{"formula": "Fe3NiAsP", "sg": "Pmn21", "xc": "r2SCAN meta-GGA", "density of states within about 0.4 eV of the Fermi level [states/eV per atom]": 0.585, "spin polarisation near the Fermi level [%]": -30.48, "largest spin moment on one atom [μB]": 2.173}
{"formula": "hcp aluminium(10-10) surface", "case": "9.8 Å thick film", "xc": "revPBE+D3(BJ)", "density of states within about 0.2 eV of the Fermi level [states/eV per atom]": 0.457}